| Formula | System | Theory | Remark | log₁₀ of the desorption rate coefficient in s⁻¹ at 200 °C | log₁₀ of the desorption rate coefficient in s⁻¹ at 300 °C | log₁₀ of the desorption rate coefficient in s⁻¹ at 400 °C |
|---|---|---|---|---|---|---|
| Ir(CH3COCHCOCH3)3 adsorbed on the (211) face of iridium | acac: acetylacetonate | detailed balance with unit sticking on r2SCAN+rVV10//rev-vdW-DF2 | the same calculation in rev-vdW-DF2 missed its lab check on binding energies | -20.8 | -13.5 | -8.3 |